Crystal  Space group  Theory  Remark  Result
triclinic C14H20MnN2O10  P-1, no. 2  r2SCAN+rVV10  -  theoretical least direct gap 2.18 eV
monoclinic Er4Po3S4  C2/m, no. 12  r2SCAN+rVV10  -  mean Bader charge (Er) 1.89 e; mean Bader charge (Po) -0.77 e; mean Bader charge (S) -1.32 e
tetragonal Y5Ge2Bi  I4/mcm, no. 140  r2SCAN  -  nearest neighbours (Y–Ge) 2.89 Å; nearest neighbours (Y–Bi) 3.35 Å
tetragonal MgNi2RuC  P4/mmm, no. 123  r2SCAN  metallic, and in good metals electrons carry most of the heat  bulk over shear modulus 1.99; longitudinal sound speed 6.85 km/s; transverse sound speed 3.76 km/s; mean sound speed 4.19 km/s; Debye temperature 552 K; minimum lattice thermal conductivity 1.6 W/(m K)
trigonal TaWMo  P3m1, no. 156  r2SCAN  -  field gradient Vzz (Mo) 0.72 ×10²¹ V/m²; field gradient's asymmetry (Mo) 0.00; quadrupole coupling size (Mo) 0.383 MHz; highest NQR line (Mo) 0.115 MHz
tetragonal Sr2CuGa3Al4  P-4m2, no. 115  r2SCAN  -  interband ε2 (3 eV) 22; interband ε2 (5 eV) 5.6
monoclinic Rb3TiCl6  C2/c, no. 15  r2SCAN+U+rVV10  -  formation energy -2.17 eV per atom
triclinic Y3NCl6  P-1, no. 2  r2SCAN shifted to the HSE06 gap  -  refractive index at 589 nm (at 49° from c) 1.94; refractive index at 589 nm (at 54° from c) 1.97; refractive index at 589 nm (at 34° from b) 1.97
monoclinic CuSc5S4  C2/m, no. 12  r2SCAN  -  interband ε2 (0.5 eV) 58; interband ε2 (0.75 eV) 41; interband ε2 (1 eV) 33; interband ε2 (1.25 eV) 24; interband ε2 (1.5 eV) 18; interband ε2 (2 eV) 9.2
rhombohedral Nb7Pt  R-3m, no. 166  r2SCAN  -  volume 17.5 Å³ per atom
orthorhombic CaZnSn  Pnma, no. 62  HSE06  -  theoretical band gap 0.00 eV
triclinic Cr7(PO4)6  P-1, no. 2  HSE06  -  sizes of the largest moments within atomic spheres (Cr) 3.14 μB
cubic Zr6Zn23  Fm-3m, no. 225  r2SCAN  -  unscreened plasma energy of free electrons 2.47 eV; lowest plasmon 14.37 eV; sunlight absorbed by an opaque piece 41 %; daylight through a 10 nm film 17 %; mean interband ε2 from 800 to 2500 nm 42
trigonal CaHfCl6  P-31c, no. 163  r2SCAN+rVV10  -  field gradient Vzz (Ca) 1.01 ×10²¹ V/m²; field gradient's asymmetry (Ca) 0.00; quadrupole coupling size (Ca) 0.994 MHz; highest NQR line (Ca) 0.213 MHz; field gradient Vzz (Hf) 0.027 ×10²¹ V/m²; field gradient's asymmetry (Hf) 0.00
orthorhombic Nb5Ni  Cmmm, no. 65  r2SCAN  -  permittivity at 633 nm (ε1) -19; permittivity at 633 nm (ε2) 34
BaAg3Sb2  P-3m1  r2SCAN+rVV10  -  states at Fermi level with spin-orbit coupling 0.48 per eV per atom
orthorhombic Cs4Mo5O15(P2O7)  C222_1, no. 20  r2SCAN  -  field gradient Vzz (P) 5.00 ×10²¹ V/m²; field gradient's asymmetry (P) 0.40
monoclinic CaTcCl6  C2/m, no. 12  r2SCAN+rVV10  -  mean spins with what they induce (Tc) 3 μB
orthorhombic Rb2Pa2Te5  Cmce, no. 64  r2SCAN+rVV10  -  hole mass (along b) 2.4 m_e; hole mass (along c) 3.9 m_e
MgTiPtZn  F-43m  r2SCAN  -  shear modulus 56.5 GPa; Young's modulus 150 GPa; Poisson ratio 0.32; density 9.12 g/cm³; hydrostatic bulk modulus 140 GPa; universal anisotropy index 4.8
monoclinic Ca8Mg2Rh  C2/m, no. 12  r2SCAN  -  width of hyperbolic range 0.00 eV; mean interband ε2 from 800 to 2500 nm 30
Ba2LaFeO5  P21/c  r2SCAN+U  -  field gradient Vzz (La) 13.2 ×10²¹ V/m²; field gradient's asymmetry (La) 0.63; quadrupole coupling size (La) 65.8 MHz; highest NQR line (La) 13.5 MHz; field gradient Vzz (Fe) -2.06 ×10²¹ V/m²; field gradient's asymmetry (Fe) 0.88
monoclinic Sr2Sb2S5  P2_1/c, no. 14  r2SCAN+rVV10 shifted to the HSE06 gap  -  theoretical onset above band gap 0.02 eV; onset of direct absorption at 10 per μm 2.91 eV; direct absorption at 589 nm 0.00 per μm; efficiency of an ideal solar cell 0.5 μm thick by direct absorption 9.5 %
rhombohedral Lu3Pt4  R-3, no. 148  r2SCAN  -  formation energy -1.32 eV per atom